With DFT (r2SCAN), we obtain for Ca2RuSbO6 [P21/c] a shortest Sb–O bond length of 1.98 Å, a shortest Ru–O bond length of 2.04 Å and a shortest Ca–O bond length of 2.31 Å.